Simulation summary

a mean-field microkinetic model on r2SCAN+rVV10//rev-vdW-DF2 (worse than guessing on published processes) run on thermal ALD of Cu on Cu(111) from Cu(acac)2, then AlH3(N(CH3)3), doses: 10 Pa for 2 s then 100 Pa for 10 s, with 5 s purges, acac: acetylacetonate (remark: this model missed its lab check; the precursor already loosens a ligand as it lands; the model has no sink for the precursor's carbon, so any that stays limits growth; the cycles deposit an excess of the co-reactant's metal, off the film's composition, with solid Cu9Al4 favoured; the co-reactant alone keeps depositing its own metal) finished: net growth per cycle (GPC) of Cu at 100 °C = 3.8 atoms/nm², net growth per cycle (GPC) of Cu at 200 °C = 3.9 atoms/nm², net growth per cycle (GPC) of Cu at 300 °C = 6.3 atoms/nm², net growth per cycle (GPC) of Cu at 400 °C = 6.9 atoms/nm²